Computed values

| compound | symmetry | case | theory | remark | result |
|---|---|---|---|---|---|
| B2Hf | P6/mmm | structure type AlB2, shear plane (0001), shear direction [2-1-10], other σij = 0 | r²SCAN | - | strain energy (at 21% shear strain) 317.1 meV/atom; strain energy (at 24.5% shear strain) 409.6 meV/atom; strain energy (at 28% shear strain) 504.4 meV/atom; strain energy (at 31.5% shear strain) 598.2 meV/atom; strain energy (at 35% shear strain) 688.9 meV/atom |
| monoclinic HfO2 | - | tungsten substitutional on hafnium next to an oxygen vacancy defect, on O bonded to 4 Hf at 2.20 Å on average, magnetization 2 μB per cell at charge +2 and 1 μB per cell at charge +1, not the lowest-energy form at charge +2 | DD-r2SCAN | the host also self-traps holes; such values missed their lab check | emission width at 0 K (hole capture at charge +1) 0.48 eV |
| amorphous Ga-Zn oxide (Ga:Zn = 1:5) | - | O atom (bonded to 1 Ga and 3 Zn; 2.75 Å from the defect) at an O vacancy holding one H (charge -1; as H on metal; the missing O was bonded to 1 Ga and 3 Zn; nearest metals Ga at 1.7 Å, Zn at 1.8 Å, Zn at 2.3 Å, Zn at 2.6 Å and Zn at 3.1 Å) | LAK on r2SCAN geometries | such values missed their lab check; a learned potential made the glass; it may ionize in a larger cell; metals trap two of the electrons, and in HSE06 such forms are almost never as stable as charge +1 | quadrupole coupling C_Q of ¹⁷O 2.95 MHz |
| amorphous InGaZnO4 (cooled at 3 K/ps) | - | Zn atom (bonded to 4 O at 1.96 to 2.12 Å), defect-free, quenched sample 6 | r2SCAN with semicore states | such values missed their lab check; a learned potential made the glass | quadrupole coupling C_Q of ⁶⁷Zn -21.4 MHz |
| alpha-Al2O3 | R-3c | Ga on Al's site next to La on Al's site, charge -1, spin 1/2, about C1 symmetry, nucleus: O with 3 Al at 1.81 to 1.92 Å and 1 Ga at 1.98 Å, 1.98 Å from the atom with the most spin | r2SCAN on HSE06 geometries | this charge is never the stable one | quadrupole coupling eQVzz/h of ¹⁷O 1.86 MHz; net spin on the atom (in its Voronoi cell) 0.112 electrons |
| a-GaZnO (Ga:Zn = 5:1) | - | Ga atom (bonded to 4 O; 3.37 Å from the defect) at an O vacancy (charge +2; the missing O was bonded to 3 Ga; nearest metals Ga at 1.9 Å, Ga at 2.6 Å, Ga at 2.8 Å, Ga at 3.0 Å and Ga at 3.0 Å) | HSE06 on r2SCAN geometries | such values missed their lab check; a learned potential made the glass; includes a lasting rearrangement of the glass | quadrupole coupling C_Q of ⁷¹Ga -14.9 MHz |
| Nb | Im-3m | In on Nb's site at the 1/2⟨111⟩ edge dislocation, Burgers vector 1/2⟨111⟩, line along ⟨112⟩, glide plane (110), one defect per 8.0 Å of line | RPBE on PBEsol geometries | the same calculation in r2SCAN missed its lab check in other metals | binding energy to the dislocation (positive if they attract) 0.15 eV |
| amorphous In-Ga-Zn oxide (In:Ga:Zn = 1:4:1) | - | O atom (bonded to 1 In, 2 Ga and 1 Zn; 3.83 Å from the defect) at an O vacancy holding two H (charge +2; as one H on metal and a hydroxyl; the missing O was bonded to 1 In, 1 Ga and 1 Zn; nearest metals Ga at 2.1 Å, Zn at 2.2 Å, In at 2.7 Å, Ga at 2.8 Å and Zn at 3.1 Å) | HSE06 on r2SCAN geometries | such values missed their lab check; a learned potential made the glass | quadrupole coupling C_Q of ¹⁷O 2.57 MHz |
| CH3OH* → CH3O* + H* on Mo(110) precovered with 1.8 CH2CHCHCH2/nm² | - | 1.12 nm² surface supercell | r2SCAN+rVV10//rev-vdW-DF2 | not checked against measurements; the layer has a lower arrangement that the search missed | reaction energy (each species adsorbed separately) -1.82 eV |
| a-GaZnO (Ga:Zn = 2:1) | - | O atom (bonded to 3 Ga; 2.99 Å from the defect) at an O vacancy (charge 0; the missing O was bonded to 2 Ga and 1 Zn; nearest metals Ga at 1.5 Å, Ga at 1.6 Å, Zn at 2.4 Å, Zn at 3.1 Å and Ga at 3.2 Å) | LAK on r2SCAN geometries | such values missed their lab check; a learned potential made the glass | quadrupole coupling C_Q of ¹⁷O 4.24 MHz |
| polar orthorhombic (Pca21) Hf0.5Zr0.5O2 with Ca on 3.12% of the cation sites and Ta on 6.25% of the cation sites | - | stress-free, one quasi-random Zr15Hf14Ta2CaO64 cell, uniform polarization reversal with the polar and spacer layers swapping roles | GGA-PBEsol | the same calculation in r2SCAN+rVV10 missed its lab check; another path to the same state is lower; real films switch at far lower fields | intrinsic coercive field from the path's steepest slope (forward) 14.8 MV/cm; intrinsic coercive field from the path's steepest slope (backward) 13.7 MV/cm |
| Si0.5Ge0.5(100)-(2×1), with one F on each dimer atom | - | etch step (*Ge)2(*GeF)SiF + F(g) → (*Ge)(*GeF)SiF2 + *Ge• (F• breaking the Si-Ge back bond, from the Si side), at a site where one Si atom starts bonded to F at 1.59, Ge at 2.38, Ge at 2.39, Ge at 2.46 Å, 1.22 nm² cell | HSE06-D3(BJ)//r2SCAN+rVV10 | not checked against measurements; its electronic state is in doubt; one random arrangement of the alloy | reaction energy (from the separated reactants to the product) -3.56 eV |
| Al2O3-covered GaN(0001) | - | Ga atom (bonded to 4 N at 1.85 to 1.98 Å; 3.1 Å from the defect's centre; 4.2 Å into the GaN from the interface at the N face (000-1) of GaN) at a Ga vacancy (charge -2; spin moment 1 μB; 4.2 Å into the GaN from the interface at the N face (000-1) of GaN) in a stack | HSE06 ΔSCF | atoms' shifts narrowly missed their lab check; one small model of the interface; the glass has partly ordered; the mean of any spin-split line | core-level Ga 2p binding-energy shift (relative to the mean line inside the GaN without the defect) -1.11 eV |
| thermal ALD of Ti5Si3 on Si/Ti-terminated Ti5Si3(0001) from Ti(N(CH3)2)2Cl2, then SiH3Cl | - | doses: 10 Pa for 2 s then 100 Pa for 10 s, with 5 s purges | a mean-field microkinetic model on rev-vdW-DF2 (worse than guessing on published processes) | this model missed its lab check; growth from the precursor alone may be false; the model has no sink for the precursor's carbon, so any that stays limits growth; no growth of Ti5Si3, with solid TiH2 favoured; that may be false, as this functional puts deposition too far uphill | net Si growth per cycle (100 °C) 0.00 atoms/nm²; net Ti growth per cycle (100 °C) 0.00 atoms/nm² |
| bare cubic TaN(100), distorted | - | etch step CH3F(g) → CH3 (on 1 Ta) + F (on 1 Ta) (CH3F breaking its C-F bond), surface unit cell of 1.54 nm² | r2SCAN+rVV10 | its electronic state is in doubt; the ideal slab's distortion is peculiar to this cell | zero-point correction to the activation barrier (from the adsorbed state) -0.11 eV; zero-point correction to the transition-state energy (relative to the separated reactants) -0.05 eV; zero-point correction to the adsorption energy before reaction 0.05 eV; zero-point correction to the reaction energy (from the separated reactants to the product) -0.04 eV |
| CH2CCHC adsorbed on Rh(100) | - | - | r2SCAN+rVV10//rev-vdW-DF2 | the same calculation in rev-vdW-DF2 missed its lab check | formation energy (against CH4(g) and H2(g)) 3.95 eV |
| amorphous indium gallium zinc oxide with an atomic ratio of In:Ga:Zn = 4:1:1 | - | In atom (bonded to 4 O; to 6 O without the defect; 2.99 Å from the defect) at interstitial H (charge -1; as a hydroxyl; nearest metals Zn at 2.5 Å, In at 2.5 Å, In at 2.7 Å, In at 2.8 Å and In at 3.0 Å) | r²SCAN | not checked against measurements; a learned potential made the glass; metals trap two of the electrons, and in HSE06 such forms are almost never as stable as charge +1; includes a lasting rearrangement of the glass; without the cell's charged background, about 0.2 eV higher per unit of positive charge; with the core hole its sign may differ | initial-state In 1s binding-energy shift (relative to its element's mean in the defect-free film) 0.56 eV; initial-state In 1s binding-energy shift (relative to the same atom without the defect) -0.10 eV |
| monoclinic ZrO2 | P21/c | Hf on Zr's site next to Si on Zr's site, charge -1, spin 1/2, about C1 symmetry, nucleus: Hf with 7 O at 2.04 to 2.26 Å, part of the defect, 3.45 Å from the atom with the most spin | PBEsol on HSE06 geometries | - | net spin on the atom (in its Voronoi cell) 0.011 electrons |
| HfF4 (amorphous) | - | ligand transfer F* + CCl4 → Cl* + CFCl3, which hands Cl to a top Hf atom (originally bonded to 6 F), surface unit cell of 1.39 nm² | r2SCAN+rVV10 | one site of one small amorphous model | zero-point correction to the adsorption energy before reaction 0.02 eV; zero-point correction to the reaction energy (from the separated reactants to the separated products) 0.03 eV |
| gaseous GeBr2I | - | name: dibromoiodogermyl radical | binary-encounter-Bethe (BEB) theory on G0W0 levels//ωB97X-D3(BJ) | not checked against measurements | total electron-impact ionization cross section at 70 eV 17.4 Å²; total electron-impact ionization cross section at 100 eV 15.9 Å²; total electron-impact ionization cross section at 200 eV 11.6 Å²; total electron-impact ionization cross section at 500 eV 6.35 Å²; total electron-impact ionization cross section at 1000 eV 3.74 Å² |
| gas-phase oxidative addition TaHCp2 + Si2H6 → TaH(SiH3)2Cp2 | - | - | transition-state theory with Eckart tunneling on ωB97M-V//ωB97X-D3(BJ) | this method missed its lab check on rates; spin-contaminated; needs a change of spin, so may be far slower; may be far slower at low pressure; strong spin-orbit coupling is left out | log10 of the reaction probability per collision (100 °C, singlet path, high-pressure limit) -10.2; log10 of the reaction probability per collision (200 °C, singlet path, high-pressure limit) -9.3; log10 of the reaction probability per collision (300 °C, singlet path, high-pressure limit) -8.7; log10 of the reaction probability per collision (400 °C, singlet path, high-pressure limit) -8.2 |
| amorphous In-Ga-Zn oxide (In:Ga:Zn = 2:1:1) | - | O atom (bonded to 2 In and 2 Zn; 3.97 Å from the defect) at an O vacancy holding one H (charge -1; as H on metal; the missing O was bonded to 2 In and 1 Ga; nearest metals In at 2.0 Å, In at 2.1 Å, Ga at 2.1 Å, Zn at 2.7 Å and Zn at 3.2 Å) | HSE06 on r2SCAN geometries | such values missed their lab check; a learned potential made the glass; it may ionize in a larger cell; metals trap two of the electrons, and in HSE06 such forms are almost never as stable as charge +1 | quadrupole coupling C_Q of ¹⁷O -4.21 MHz |
| F-terminated Ge(110) (one F per surface Ge atom) | - | etch step (*Ge)(*GeF)GeF2 + H2O(g) → (*Ge)GeF2(OH) + *GeHF (H2O breaking the Ge-Ge chain bond; once the site has reacted with 1 F2), 1.36 nm² supercell | r2SCAN+rVV10 | this method missed its lab check on barriers | activation barrier (from the adsorbed state) 0.99 eV; transition-state energy (relative to the separated reactants) 0.20 eV; reverse barrier 0.76 eV |
| the gas-phase dissociative electron attachment e⁻ + SbCl3(NHMe2) → SbCl2(NHMe2) + Cl⁻ | - | - | B2GP-PLYP-D3(BJ)//ωB97X-D3(BJ) | not checked against measurements | thermochemical threshold energy at 0 K -0.04 eV |
| a-InGaO (In:Ga = 1:5) | - | Ga atom (bonded to 4 O; 3.39 Å from the defect) at an O vacancy (charge 0; the missing O was bonded to 3 Ga; nearest metals Ga at 1.4 Å, Ga at 1.8 Å, Ga at 2.2 Å, Ga at 3.4 Å and Ga at 3.4 Å) | r²SCAN | not checked against measurements; a learned potential made the glass; with the core hole its sign may differ | initial-state Ga 1s binding-energy shift (relative to its element's mean in the defect-free film) -0.01 eV; initial-state Ga 1s binding-energy shift (relative to the same atom without the defect) 0.31 eV |
| B4 OZn | - | copper substitutional on zinc next to a nitrogen substitutional on oxygen, charge +3, spin 1/2, about Cs symmetry, nucleus: O with 4 Zn at 1.90 to 2.02 Å, 3.02 Å from the atom with the most spin, mean of 2 alike | HSE | may be spin-contaminated | principal ¹⁷O hyperfine value (smallest in size) 0.45 MHz; principal ¹⁷O hyperfine value (middle in size) 0.60 MHz; principal ¹⁷O hyperfine value (largest in size) -3.83 MHz; core-polarization part of the isotropic ¹⁷O hyperfine coupling 0.94 MHz |
| 4H-CSi | - | silicon-on-carbon antisite next to a vanadium substitutional on silicon, 4H polytype, charge +1, on the C site with 4 Si at 1.89 Å and the Si site with 4 C at 1.88 to 1.89 Å, atom: C with 3 Si at 1.88 to 1.91 Å and 1 V at 1.91 Å, 1.9 Å from the defect | PBEsol ΔSCF on r2SCAN geometries | such values missed their lab check | core-level C 1s binding-energy shift (relative to the same site in the perfect crystal) 0.25 eV; core-level C 1s binding-energy shift (relative to the mean over C's sites in the perfect crystal) 0.22 eV |
| an NbOI2-type monolayer of TaOBr2 | - | relaxed from a polar start | HSE06 on r2SCAN+rVV10 geometries | not checked against measurements; it has no polar well | computed band gap 1.86 eV |
| wurtzite AlN | P63mc | Hf on Al's site, charge 0, spin 1/2, about Cs symmetry | HSE | - | net spin on all the Al atoms 0.35 electrons; net spin on all the Hf atoms 0.33 electrons; net spin on all the N atoms 0.32 electrons |
| tungsten (110) surface, bare before adsorption, with 14.2 × 10¹⁴ S atoms/cm² adsorbed | - | removal of one surface atom as WS3(g), surface unit cell of 0.85 nm² | rev-vdW-DF2//r2SCAN+rVV10 | not checked against measurements; a rebuilt layer, which a real surface needn't reach; an upper bound | removal energy (at the easiest site found, with any ligands taken from the surface) 2.26 eV |
| clean (110)-oriented In0.5Ga0.5As surface | - | C atom (bonded to H and 2 C) of intact adsorbed acetylacetone (enol), coverage 0.69 × 10¹⁴ cm⁻² | r2SCAN+rVV10 | the alloy is an ordered stand-in | bond length C-H 1.08 Å; shortest bond length C-C 1.38 Å; longest bond length C-C 1.41 Å; height above the adsorbate-free surface's top heavy atom 2.9 Å |
| MgO | Fm-3m | recoiling O atom, bonded to 6 Mg, 184-atom cell at 0 K, kicked along [0.63 1 -0.58], 40° from pointing at a bonded neighbour, on a line that passes 0.9 Å from the Mg atom 3.5 Å ahead, one trajectory after a recoil of 81 eV | RPBE on r2SCAN geometries | not checked against measurements | energy stored in the relaxed damage 9.88 eV |